Calculated properties

[DFT-r2SCAN] InGaZnO₄ (amorphous, low density, 4.75 g/cm³), H atom (neighbours Ga at 1.82 Å (which has 3 O); nearest O at 2.50 and 2.68 Å; H at 0.884 Å) at an O vacancy holding two H (charge +1; as H2; the missing O was bonded to 2 In, 1 Ga and 1 Zn; nearest metals Zn at 2.2 Å, Ga at 2.3 Å, In at 2.6 Å, In at 2.6 Å and Ga at 3.2 Å) (remark: a learned potential made the glass; this form is never the stable one in HSE06): site-projected s spin magnetisation (PAW sphere) = 0.016 electrons